First-principles data

formula & symmetry & case & theory & remark & result \\
\hline
LaO & I-43m & (110) surface, 10.5 Å film & DFT (PBEsol) & - & work function 2.29 eV \\
L12 TiPd$_{3}$ & - & Co-on-Pd substitution ($\mathrm{Co_{Pd}}$), 1 out of 24 & OFR2 & doubtful & density of states within about 0.4 eV of the Fermi level 0.332 states/eV per atom \\
Y$_{4}$AlSe$_{2}$ & Cmcm, No. 63 & - & MACE-MPA-0 (machine-learned potential) & - & energy of formation -1.13 eV per atom \\
ZrTa$_{5}$Ru$_{6}$ (001) surface & P2/m, No. 10 & 13.6 Å thick film & HSE06 hybrid DFT & - & calculated band gap 0.00 eV \\